| Formula | Case | Theory | Remark | Result |
|---|---|---|---|---|
| free-standing (110) film of 16 cation layers cut from zinc blende (F-43m) AlN | indexed on a 4.4 × 4.4 × 4.4 Å cell, bare | one-shot HSE06 on r²SCAN+rVV10 orbitals and geometries | not checked against measurements; the k-mesh can miss a band edge | ionisation energy I (mean of top and bottom faces) 6.49 eV; electron affinity averaged over both surfaces 2.49 eV; calculated band gap (counting any surface states) 4.00 eV |
| amorphous SiO2 with 4.1 OH per nm² | full inhibitor layer of imidazole (bound by imidazole → imidazole*), 1.45 nm² cell, 4.8 molecules per nm² | optB88-vdW//r²SCAN+rVV10 | r2SCAN+rVV10 missed its lab check on layers' densities and losses; one patch of a glass that a learned potential made; the slab has a lower form; this layer may not form | total reaction energy of the layer divided by its number of molecules -1.08 eV; ΔE for re-adding the most weakly bound molecule to the layer -0.90 eV |
| Ta substituting for one Al atom in the top layer of Al/Co-terminated CoAl(110) | - | RPBE on rescaled rev-vdW-DF2 geometries | the same calculation in rev-vdW-DF2 missed its lab check on pure metals | formation energy of substitutional Ta on the Al site (referenced to the elemental solids) 0.56 eV; E$_{seg}$ (vs. equivalent site 4.1 Å deep, negative when this site is preferred) -0.07 eV |
| Nb dopant on the Ga sublattice at the (10$\bar{1}$0)-plane 180° domain wall in wurtzite GaN | the zigzag inversion boundary IDB*, charge +2, one defect per 99 Å² of wall, wall moving held flat | r²SCAN on r²SCAN+rVV10 geometries | not checked against measurements | activation energy for motion of an equal area of pristine domain wall 3.418 eV |
| entrance-channel complex of the gas-phase Ta(CH$_{3}$)$_{3}$Cl$_{2}$ + Si$_{2}$H$_{6}$ → Ta(SiH$_{3}$)(CH$_{3}$)$_{3}$Cl + SiH$_{3}$Cl silylation | singlet | ωB97X-D3(BJ) | - | relative entropy at 298 K and 1 bar (vs. separated reactants) -131.4 J/(mol K); overall charge on the first reactant's atoms by Hirshfeld (stockholder) partitioning 0.03 e |
| melt-quenched amorphous InGaZnO$_{4}$ (quench rate 270 K/ps) | O atom (neighbours Ga at 1.93 Å (which has 4 O), Ga at 2.00 Å (6 O), In at 2.23 Å (5 O), In at 2.55 Å (5 O); 2.48 Å from the defect) at an O vacancy (charge 0; the missing O was bonded to 1 In, 1 Ga and 2 Zn; nearest metals Zn at 1.8 Å, Ga at 1.9 Å, In at 2.0 Å, Zn at 2.5 Å and Zn at 3.7 Å), 1 eV broadening, energy scale calibrated to ZnO's measured peak | LAK with a full core hole on r²SCAN geometries | such values missed their lab check; a learned potential made the glass | X-ray absorption onset E$_{onset}$ at the O K edge (0.25 Mb criterion) 531.07 eV; O K-edge XAS centroid (528–548 eV) 538.53 eV; X-ray absorption peak energy E$_{p}$ (O K edge, 1st of 3 peaks) 533.7 eV; absorption peak position E$_{peak}$ at the O K edge (peak 2 of 3) 537.5 eV; O K-edge absorption peak energy (3rd of 3 peaks) 539.5 eV |
| interstitial hydrogen in amorphous gallium zinc oxide (Ga:Zn = 5:1) | 174-atom sample no. 3 | HSE06 (relaxed in HSE06) + transition-state theory with r²SCAN prefactors | a learned potential made the glass; the activation energy is too high, to judge by measurements | log₁₀ D$_{q}$ (cm² s⁻¹), q = +1, at 100 °C -19.9; log₁₀ D$_{q}$ (cm² s⁻¹), q = +1, at 200 °C -15.8; log₁₀ D$_{q}$ (cm² s⁻¹), q = +1, at 300 °C -13.2; log₁₀ D$_{q}$ (cm² s⁻¹), q = +1, at 400 °C -11.4 |
| barium-doped HfO$_{2}$ in the polar Pca2_1 phase, Ba on 3.12% of cation sites with compensating V_O on 1.56% of O sites | (111) film at 0% biaxial strain, one quasi-random Hf31BaO63 cell, uniform polarization reversal through the tetragonal structure | PBEsol | not checked against measurements; the tetragonal structure is distorted | polarization switching barrier 70.9 meV per formula unit; energy difference between the reversed and initial states at fixed dopant positions 48.1 meV per formula unit; P$_{s}$ along c (ΔP/2) 49.4 μC/cm² |
| free-standing (110) slab of polar orthorhombic (Pca21) HfO$_{2}$ with 8 cation layers | polar axis c, with 1 × (3 O replaced by 2 N) on each face per 36 Å² cell | r²SCAN+rVV10 | not checked against measurements | mean bond length of N bound to 4 cations (inside the film) 2.15 Å; mean Bader charge of N bound to 4 cations (inside the film) -1.71 e |
| zincblende GaN with 16.7% B cation substitution | stress-free, one quasi-random Ga40B8N48 cell | r2SCAN | not checked against measurements | unit-cell parameter a 4.353 angstrom |
| an O vacancy near the interface of SiO2 on Si(001) (model 2) | 1.4 Å into the Si from interface 1, total charge 0, reaction: Si-Si + HF → Si-F + H-Si | r²SCAN+rVV10 + transition-state theory with a kT/h prefactor | one path at one site in one model; may include a change elsewhere in the stack; not checked against measurements | log10 of the ZPE-corrected forward rate constant in s⁻¹ at 125 °C -3.6; log10 of the ZPE-corrected forward rate constant in s⁻¹ at 400 °C 3.4; log10 k$_{r}$ (s⁻¹, ZPE-corrected, T = 125 °C) -10.1; log10 k$_{r}$ (s⁻¹, ZPE-corrected, T = 400 °C) -0.4 |
| V_O with added F near the a-SiO$_{2}$/a-InGaZnO$_{4}$ interface (model 2) | 0.5 Å into the amorphous SiO2 from interface 2 | HSE06 | one site in one model | M$_{tot}$ (spin) for charge state +1 0.00 Bohr magnetons; F–Si bond length, the shortest bond of the F atom, in charge state +1 1.647 angstrom; Q(F) from IAO analysis, charge state +1 -0.58 e |